Computed values

r2SCAN on HSE06 geometries gives a Co_Hf center in monoclinic HfO₂ (charge +1, spin 1, about C1 symmetry, nucleus: Co with 6 O at 1.83 to 2.06 Å, part of the defect and with the most spin) (remark: not checked against measurements; a lower, rearranged state exists; the ground state is unsure) a ⁵⁹Co NQCC of 101 MHz. PBEsol on HSE06 geometries predicts that a Coᵢ center in Si (charge +1, spin 1, about Td symmetry, nucleus: Co with 10 Si at 2.42 to 2.74 Å, part of the defect and with the most spin) (remark: not checked against measurements) has a ⁵⁹Co NQCC of 0.00 MHz. HSE06 hybrid DFT predicts that a Co_Si center in 4H-SiC in #186 (4H polytype, charge -1, spin 2, on the hexagonal site of Si, about Cs symmetry, nucleus: Co with 4 C at 1.98 to 2.00 Å, part of the defect and with the most spin) (remark: not checked against measurements; the ground state is unsure; rough, as it's sensitive to the k-mesh) has a ⁵⁹Co NQCC of 185 MHz and a η of 0.00. HSE06 hybrid DFT gives a Co_Ga center in GaN (charge 0, spin 2, about Cs symmetry, nucleus: Co with 4 N at 1.94 to 1.96 Å, part of the defect and with the most spin) (remark: not checked against measurements) a ⁵⁹Co NQCC of 209 MHz and a η of 0.03.